| compound | symmetry | system | theory | density of states within about 0.4 eV of the Fermi level [states/eV per atom] |
|---|---|---|---|---|
| Zr2TiN3 | P-3m1 | Hf_Ti, substituted fraction x = 1/4 | r2SCAN meta-GGA | 0.336 |